First-principles data

Formula	Symmetry	Method	Result
Ag2LuGaSe4	I-4, no. 82	r2SCAN	volume 27.1 Å³/atom
HfRhPt	Imm2, no. 44	r2SCAN	density of states within about 0.2 eV of the Fermi level 0.807 states/eV per atom; mean Fermi velocity 3.305 10⁵ m/s; Drude plasma energy (mean over directions) 4.443 eV; resistivity times mean free path, ρλ (mean over directions) 11.75 10⁻¹⁶ Ω m²